First-principles data

crystal, symmetry, system, theory, remark, net spin magnetisation per cell [μ_B], largest single-site spin moment (m_max) [μ_B]
rhombohedral Bi2FeO6Sc, R3, "Ni incorporated on the Fe sublattice, 1 in 4", vdW-DF-C09, -, 16, 3.984
trigonal FeLi2P2S6, P312, "Te incorporated on the S sublattice, 5.56% Te", DFT (PBEsol), -, 12, 3.274
LaYO3, P2/m, "neutral Y interstitial, 30-atom cell", DFT (PBEsol), "doubtful: the moment doesn't fit the electron count, so bands are partly filled on this k-mesh", 1.111, 0.464
monoclinic GeO7Sc2Si, Cm, "N incorporated on the O sublattice (site 3 of 5), 7.14% N", DFT (PBEsol), -, 1, 0.492
trigonal F6K2Ti, P-3m1, "Ca incorporated on the K sublattice, 1 in 6", RPBE, -, 0.999, 0.313
hexagonal Al3C3Sc, P63/mmc, "neutral vacancy on the Al sublattice (3-fold site), 42-atom cell", DFT (PBE), "doubtful: the moment doesn't fit the electron count, so bands are partly filled on this k-mesh", 2.174, 0.610
trigonal HfS10Sn4, P-3m1, "Sb incorporated on the S sublattice (site 3 of 5), 3.33% Sb", PBE+D3(BJ), "doubtful: the moment doesn't fit the electron count, so bands are partly filled on this k-mesh", 0.750, 0.123
orthorhombic ClCs, Cmmm, "S incorporated on the Cl sublattice, under -3% of biaxial strain in the (110) plane, 6.25% S", DFT (PBE), -, 1, 0.714